First-principles data

rhombohedral Mg<sub>2</sub>O<sub>6</sub>ScW in R3, no. 146, R3 order with 12% unlike pairs by WC (remark: doubtful: it includes the strain energy of another functional's geometry) → energy relative to the R3 order with 100% unlike pairs 158.7 meV/atom
tetragonal HfTe<sub>2</sub> (hafnium ditelluride) in I-42d, no. 122 by HLE16 → computed smallest direct gap 1.561 eV
monoclinic SSe<sub>3</sub>SnZr in Cm, no. 8, +0.8% biaxial strain in the (100) plane by rVV10 → density of states within about 0.2 eV of the Fermi level 0.282 states/eV per atom, energy relative to the unstrained cell 0.944 meV/atom, mean in-plane stress, positive in tension 0.716 GPa
Mg3Cu4Ga in I4/mmm by GGA-PBEsol → lowest optical phonon at the zone centre (negative if imaginary) 42.60 cm⁻¹
AlInSi2O6 in P312 by r²SCAN+D3(BJ) (remark: doubtful: the cell is unstable against strain in DFT) → elastic constant C11 278.4 GPa, elastic constant C12 106.2 GPa, elastic constant C13 2.10 GPa, elastic constant C33 20.21 GPa, elastic constant C44 -10.31 GPa
trigonal CCr<sub>4</sub>OZn<sub>2</sub> in P-3m1, no. 164 by DFT-LDA (remark: not the ground state; doubtful) → density of states within about 0.2 eV of the Fermi level 1.066 states/eV per atom
tetragonal AuIn<sub>2</sub>Pd<sub>2</sub> in I4mm, no. 107 by DFT-LDA → density of states within about 0.2 eV of the Fermi level 0.401 states/eV per atom
triclinic C<sub>10</sub>H<sub>8</sub>BCl<sub>2</sub>N<sub>2</sub> in P-1, no. 2 by PET-MAD-S 1.6+D3(BJ) (machine-learned potential) → bulk modulus 10 GPa
C3H3N7S3 in P-1 by TASK → computed smallest direct gap 1.305 eV
orthorhombic Cd<sub>2</sub>MnN<sub>4</sub>P in Fmm2, no. 42 by r²SCAN → transverse speed of sound in a polycrystal 3.306 km/s, elastic Debye temperature 475.0 K
CaRuCuSi2 in I-4m2 by GGA-PBEsol → density of states within about 0.2 eV of the Fermi level 0.549 states/eV per atom, shear modulus (Hill average) 61.65 GPa, Young's modulus (Hill average) 157.7 GPa, elastic constant C11 182.8 GPa, elastic constant C12 74.70 GPa, elastic constant C13 91.59 GPa
tetragonal Al<sub>2</sub>CIrNi<sub>4</sub>Ru in P4/mmm, no. 123, +1.2% uniaxial strain along [110] by r²SCAN → density of states within about 0.4 eV of the Fermi level 0.596 states/eV per atom, energy relative to the unstrained cell 1.081 meV/atom, uniaxial stress, positive in tension 2.263 GPa
orthorhombic CePt in Cmcm, no. 63 by rSCAN (remark: doubtful: it includes the strain energy of another functional's geometry) → energy of formation -1.1 eV per atom [measured: formation enthalpy = -207.6 kJ/mol (298 K, high temperature calorimetry)]
trigonal Re<sub>3</sub>Si<sub>2</sub>Te<sub>6</sub> in P-31c, no. 163 by GGA-PBEsol → density of states within about 0.4 eV of the Fermi level 0.595 states/eV per atom
cubic IrRe<sub>3</sub> in Pm-3m, no. 221, -2% biaxial strain in the (001) plane by MN12-L → density of states within about 0.2 eV of the Fermi level 0.677 states/eV per atom, mean Fermi velocity 5.835 10⁵ m/s
tetragonal CoY<sub>3</sub>Zn<sub>2</sub> in P4/mmm, no. 123, at 3 GPa by GGA-PBEsol (remark: doubtful: the average over energy may be far from the value at the Fermi level itself, and can even change the other way) → density of states within about 0.2 eV of the Fermi level 0.779 states/eV per atom
tetragonal Fe<sub>4</sub>MnNiPt<sub>4</sub> in P4mm, no. 99 by r²SCAN → reflectance at 589 nm 57.77 %, refractive index at 589 nm 3.652, extinction coefficient at 589 nm 3.598, refractive index at 193 nm 1.239, extinction coefficient at 193 nm 1.840
trigonal Mn<sub>3</sub>Pb<sub>3</sub>Se<sub>5</sub>Te in P3m1, no. 156 by PBEsol+DMFT → largest lasting moment of a d shell in the paramagnet 4.830 μB, largest instantaneous moment of a d shell 4.848 μB
CaTiPb2O6 in F-43m, on the lattice of SrTiPb2O6 by r²SCAN (remark: doubtful) → hole mass (harmonic mean over directions) 1.399 m_e
CrGaF6 in P3 by GGA-PBEsol → net moment 0.4 μB per atom
CaFe2B2 in I4/mmm by r²SCAN → volume 13 Å³ per atom
orthorhombic Ag<sub>2</sub>HgS<sub>2</sub>Se<sub>2</sub>Sn in Amm2, no. 38 by r²SCAN → onset of strong absorption (10 per μm) 1.582 eV, reflectance at 589 nm 26.20 %, refractive index at 589 nm 2.830, refractive index at 193 nm 2.142, extinction coefficient at 193 nm 1.593
cubic Br<sub>6</sub>K<sub>2</sub>Ta in Fm-3m, no. 225 by MACE-MPA-0 (machine-learned potential) → energy of formation -1.5 eV per atom
C4H6N2Te3 in P21/c by HSE06+D3 → volume 16 Å³ per atom
trigonal CdPb<sub>5</sub>SeTe<sub>5</sub> in P3m1, no. 156, -2.4% biaxial strain in the (0001) plane, other dimensions held by GLLB-SC → hole mass (harmonic mean over directions) 0.191 m_e
tetragonal Ca<sub>3</sub>In<sub>2</sub>O<sub>5</sub>Se in P4/mmm, no. 123 by r²SCAN → energy of formation -2.2 eV per atom
rhombohedral GaMn<sub>3</sub>Se<sub>8</sub>V in R3m, no. 160, -1% biaxial strain in the (0001) plane by PBEsol+DMFT → largest lasting moment of a d shell in the paramagnet 2.220 μB, largest instantaneous moment of a d shell 2.709 μB
tetragonal Fe<sub>3</sub>Ni<sub>2</sub> in P4/mmm, no. 123, +0.8% uniaxial strain along [100] by GGA-PBEsol → volume 11 Å³ per atom
rhombohedral O<sub>6</sub>SnSrZr<sub>2</sub> in R3, no. 146 by DD-r²SCANH → computed smallest direct gap 4.973 eV
trigonal F<sub>6</sub>Li<sub>2</sub>W in P-31m, no. 162, P-31m order with 33% unlike pairs by OFR2 (remark: doubtful: the average over energy may be far from the value at the Fermi level itself, and can even change the other way) → density of states within about 0.4 eV of the Fermi level 0.592 states/eV per atom
rhombohedral CaI<sub>6</sub>InPbTl in R3, no. 146 by PET-OMat-S (machine-learned potential) → volume 46 Å³ per atom
tetragonal BaGa<sub>6</sub>Pd in P4/mmm, no. 123, +2% biaxial strain in the (001) plane, other dimensions held by GGA-PBEsol → energy relative to the unstrained cell 7.035 meV/atom, mean in-plane stress, positive in tension 2.803 GPa